## hydroxylated m-HfO2(-111) with terminal and bridging OH coverages of 2.3 and 2.3 nm⁻², N atom (in C7H11NZr; bonded to 2 C and Zr, and to Hf of the surface) of the adsorbed product of the step O-H* + O-Zr(C5H5)(NMe2)2* → (O)2Zr(C5H5)(NMe2)* + HNMe2 (earlier: ZrCp(NMe2)3 binds at O-H and loses NMe2 as HNMe2), adsorbate coverage of 0.76 per nm²
r2SCAN+rVV10 results
remark: the product may have lower forms
smallest bonded N–C distance: 1.46 angstrom
largest bonded N–C distance: 1.47 angstrom
r(N-Zr): 2.29 angstrom
N(adsorbate)-Hf(surface) bond distance: 2.32 angstrom
height h above the top non-H atom of the adsorbate-free slab: 0.7 angstrom